Computed values

formula  space group  system  method  remark  result
Cr1 Cu1 I1 N1  R3m, No. 160  under an applied pressure of 4 GPa  rev-vdW-DF2  not the ground state  N(E) within ~0.2 eV of E$_F$ 0.596 states/eV per atom; average band velocity magnitude at E$_F$ 2.281 10⁵ m/s; electron spin polarization in an energy window around E$_F$ 64.68 %; largest local spin magnetic moment μ$_{spin}$ 2.920 μB
Pb1 Si11  P3m1, No. 156  -  DFT-LDA  -  atomic volume 20.7 Å^3/atom
SnReS4  P-6m2  +3% uniaxial strain along [1-100], other dimensions held  PBE+D3(BJ)  -  average distance from each atom to its closest neighbor 2.505 Å; d$_{min}$(Sn–first shell) 2.577 Å; maximum distance from Sn to its first-shell neighbors 2.593 Å
As2 Mg1 Na2 Zn1  P$\bar{4}$m2, No. 115  under biaxial strain of -1% in the (001) plane  DFT-LDA  -  atomic volume 19.9 Å^3/atom
P2Te  P4/nmm  -  rev-vdW-DF2  -  atomic volume 21.8 Å^3/atom
Sn2SiGeO8  Pmmm  -0.5% uniaxial strain along [100]  r2SCAN+D3(BJ)  -  orientationally averaged effective hole mass (harmonic average) 1.744 m0
Ti3Ta3Ru4Cu2  P-3m1  -  r2SCAN meta-GGA  doubtful: the average over energy may be far from the value at the Fermi level itself, and can even change the other way  N(E) within ~0.4 eV of E$_F$ 0.509 states/eV per atom
Al2 Fe1 La1 O6  I$\bar{4}$2m, No. 121  -  DFT (PBEsol)  not the ground state  formation energy from the elements -2.60 eV/atom
O3 P1 V1  P4mm, No. 99  under an applied pressure of 5 GPa  LDA+U  -  theoretical band gap 0.00 eV
GeSiC2  Pmm2  -  LAK  -  N(E) within ~0.2 eV of E$_F$ 0.233 states/eV per atom; average band velocity magnitude at E$_F$ 7.904 10⁵ m/s
Hf3 O8 Sn1  Pmm2, No. 25  +1% [100] uniaxial strain  DFT (PBE)  -  maximum distance from Hf to its first-shell neighbors 2.081 Å; mean strain normal to the load axis -0.375 %
Cd1 Hg2 Te4 Zn1  Pmm2, No. 25  +2.4% [001] uniaxial strain  MACE-MPA-0+D3(BJ) (machine-learned potential)  -  ΔE vs. the undeformed cell 1.284 meV/atom; tension-positive uniaxial stress 0.537 GPa
ordered Ta$_{1.5}$Nb$_{0.5}$C  Pm, No. 6  -  WC  -  theoretical band gap 0.00 eV
C2 Nb1 Si1  P3m1, No. 156  under biaxial strain of -0.8% in the (0001) plane  PET-OMat-S (machine-learned potential)  -  atomic volume 12.3 Å^3/atom
Hf2 O8 Ti1 V1  P2, No. 3  -  DFT (PBEsol)  -  largest local spin magnetic moment μ$_{spin}$ 0.935 μB
Cu1 Na1 O1  I4/mmm, No. 139  under biaxial strain of -3% in the (100) plane  DFT (PBE)  -  theoretical band gap 1.28 eV